Simulation summary

Compound, Space group, Theory, Cell volume per atom [Å³/atom]
TaWO5(ClO2), P-1, r²SCAN, 14.4